We ran PBE+D3(BJ) on a freestanding sheet of 4H-GaSe (4 layers) and found that its directional harmonic mean hole mass ⟨1/m_h*⟩⁻¹ is 1.826 m_0.
When Sc₂TiSiO₇ [Cm] is calculated with LAK (remark: doubtful), the directional harmonic mean hole mass ⟨1/m_h*⟩⁻¹ is 4.746 m_0.
When Cs4HfZrI7Br5 [P1] is calculated with PBE (remark: doubtful), the directional harmonic mean hole mass ⟨1/m_h*⟩⁻¹ is 0.765 m_0.
When B3P2As [I-4m2] is calculated with PBEsol, the directional harmonic mean hole mass ⟨1/m_h*⟩⁻¹ is 0.260 m_0.
When ordered W₀.₂₅Mo₀.₇₅SeS₀.₅Te₀.₅ [Pm] is calculated with PBE+D3(BJ), the directional harmonic mean hole mass ⟨1/m_h*⟩⁻¹ is 1.460 m_0 and the E_mix (ref. WMo₃Se₆Te₂ and WMo₃S₆Te₂, both Pm) is 0.329 meV atom⁻¹.
When Ga₂AlPAs₂ [Imm2] is calculated with LDA, the directional harmonic mean hole mass ⟨1/m_h*⟩⁻¹ is 0.162 m_0.
When a freestanding sheet of ZrPtS₂Se₂ [Pm] (1 layer) is calculated with r2SCAN+D3(BJ), the directional harmonic mean hole mass ⟨1/m_h*⟩⁻¹ is 0.691 m_0.
We ran PBE on Cu₃NbSe₃S [R3m] and found that its directional harmonic mean hole mass ⟨1/m_h*⟩⁻¹ is 0.647 m_0, its isotropic shear modulus μ (Hill approximation) is 23.21 GPa, its aggregate Young's modulus Y (VRH) is 57.18 GPa, its frequency of the highest optical mode at Γ in the computed cell is 403.6 cm-1, its E_mix (ref. Cu₃NbS₄ and Cu₃NbSe₄, both P4̄3m) is -2.287 meV atom⁻¹ and its Poisson's ratio (Voigt–Reuss–Hill average) is 0.232.